Calculated properties

Compound, System, Theory, Remark, Formation energy of the final state from the neutral dangling bond and gas-phase HCl [eV]
trivalent Si center back-bonded to two Si atoms and one O atom near the Si(001)/HfSiO₄ interface, "0.7 Å into the Si from interface 1, the upper (001) face of Si against HfSiO4, total charge 0, reaction: among the atoms of Si• + HCl, a step that breaks O-Hf and O-H and forms Si-H and Si-Cl", r2SCAN, one path at one site in one model; not checked against measurements, -0.24
trivalent Si center back-bonded to two Si atoms and one O atom near the Si(001)/HfO₂ interface, "0.6 Å into the Si from interface 2, the lower (001) face of Si against HfO2, total charge 0, reaction: Si• + HCl → Si-Cl + H", LC-ωPBE, "one path at one site in one model; the released atom ends up bonded, not free; not checked against measurements", -0.01